{"formula": "RuOF₄* → RuOF₃* + F* on Ru(0001) already carrying 13.8 × 10¹⁴ Al adatoms/cm²", "case": "1.02 nm² cell", "xc": "harmonic transition-state theory on optB88-vdW//rev-vdW-DF2", "remark": "the same calculation in rev-vdW-DF2 missed its lab check on clean surfaces' barriers; an adsorbed state may be short-lived; it may split as it lands; may be too fast, as any rise to the separated fragments isn't counted; further bonds break past the saddle", "log10(k1/s⁻¹), forward step, T = 200 °C": 10.6, "log10(k1/s⁻¹), forward step, T = 300 °C": 11.0, "log10(k1/s⁻¹), forward step, T = 400 °C": 11.2}
{"formula": "reaction Ir(cod)(Cp)* → Ir(cod)* + (Cp)* on Ir(111) precovered with 7.4 O per nm²", "case": "1.61 nm² cell, cod: 1,5-cyclooctadiene", "xc": "harmonic transition-state theory on rev-vdW-DF2", "remark": "this method missed its lab check on clean surfaces' barriers; DFT didn't follow the whole path; may be too fast, as any rise to the separated fragments isn't counted", "log10(k1/s⁻¹), forward step, T = 200 °C": -5.5, "log10(k1/s⁻¹), forward step, T = 300 °C": -2.1, "log10(k1/s⁻¹), forward step, T = 400 °C": 0.3}
{"formula": "the reaction Rh(acac)3* → Rh(CH3C(O)CHC(CH2)O)(acac)2* + H* on Rh(211) precovered with 5.6 CO per nm²", "case": "1.78 nm² cell, acac: acetylacetonate", "xc": "harmonic transition-state theory on r2SCAN+rVV10//rev-vdW-DF2", "remark": "the same calculation in rev-vdW-DF2 missed its lab check on clean surfaces' barriers; the slab's lower magnetic state isn't used; may be too fast, as any rise to the separated fragments isn't counted", "log10(k1/s⁻¹), forward step, T = 200 °C": 8.8, "log10(k1/s⁻¹), forward step, T = 300 °C": 9.5, "log10(k1/s⁻¹), forward step, T = 400 °C": 10.0}
{"formula": "CH₃CH(CH₃)OH* → CH₃CH(CH₃)O* + H* on Cp-precovered Mo(110) (2.3 Cp/nm²)", "case": "1.75 nm² cell", "xc": "harmonic transition-state theory on r2SCAN+rVV10//rev-vdW-DF2", "remark": "the same calculation in rev-vdW-DF2 missed its lab check on clean surfaces' barriers; may be too fast, as any rise to the separated fragments isn't counted", "log10(k1/s⁻¹), forward step, T = 200 °C": 11.6, "log10(k1/s⁻¹), forward step, T = 300 °C": 11.9, "log10(k1/s⁻¹), forward step, T = 400 °C": 12.0}